| compound | space group | case | functional | result |
|---|---|---|---|---|
| Ag8AuTa7F48 | C2/m, #12 | - | DFT-r2SCAN | energy of formation -2.76 eV per atom |
| Ga7As5Se3 | P213, #198 | - | a learned potential, on slabs that it relaxed and DFT didn't | mean surface energy of the equilibrium shape, from slabs that a learned potential relaxed and DFT didn't 0.74 J/m²; share of the equilibrium shape on its main form of face, from slabs that a learned potential relaxed and DFT didn't 100 %; flatness of the equilibrium shape, from slabs that a learned potential relaxed and DFT didn't 1; elongation of the equilibrium shape, from slabs that a learned potential relaxed and DFT didn't 1; sphericity of the equilibrium shape, from slabs that a learned potential relaxed and DFT didn't 0.90 |
| CuAlTe2 | I-42d | Ni on Cu's site | the study of a defect (r2SCAN, against HSE06's band edges) | defect's formation energy in mid-gap, under the growth that favours it 0.67 eV |
| BeGaAsTe | Pmn21, #31 | - | r2SCAN+rVV10 | energy of formation -0.44 eV per atom |
| Zn2Sb(BO3)3 | P-3c1, #165 | - | r2SCAN+rVV10 | mean electron mass 0.77 electron masses |
| LaMg3Sb3 | R-3 | - | r2SCAN+rVV10 | volume 30.8 Å³ per atom |
| CdZnIn4Se4S4 | F-43m, #216 | (311)-oriented surface | r2SCAN+rVV10 | surface energy 0.61 J/m² |
| Y3Hf2N5 | P63/mmc | - | DFT-r2SCAN | energy of formation -1.86 eV per atom |